{"compound": "FeCoNi2B2", "space_group": "Fmm2", "method": "MACE-MPA-0 (machine-learned potential)", "remark": "without LO-TO splitting", "maximum zone-center phonon frequency (no LO-TO splitting) [cm-1]": 510}
{"compound": "HfZrN", "space_group": "Pmn21", "method": "PET-OMAD-S (machine-learned potential)", "remark": "without LO-TO splitting", "maximum zone-center phonon frequency (no LO-TO splitting) [cm-1]": 509}